According to r2SCAN, Mo3Si4 in I4/mmm has a formation energy per atom of -0.20 eV per atom.
According to r2SCAN, Mn3Ca2O8 in C2/m has a formation energy per atom of -2.52 eV per atom.